{"compound": "(2/3 ML N + 1/3 ML Br)/Si(111) under an applied strain of −2%", "method": "LDA", "grafting energy (ΔE_graft) [eV per site]": 1.18, "ionization potential [eV]": 5.34, "χ [eV]": 5.08}
{"compound": "⅔ CN + ⅓ As on the C face of 3C-SiC(111)", "method": "DFT-PBEsol", "grafting energy (ΔE_graft) [eV per site]": 0.257}